First-principles data

Cs₂Ge₂I₃Br₃ (R3m) by hybrid DFT (HSE06) -> calculated band-gap energy 1.35 eV
Ta3B8 (P6/mmm) by DFT (r2SCAN) -> calculated band-gap energy 0.00 eV
CsMgF3 (Pm-3m) by hybrid DFT (HSE06) -> calculated band-gap energy 9.20 eV
LiLa2BiI6 (Cm) by hybrid DFT (HSE06) -> calculated band-gap energy 1.15 eV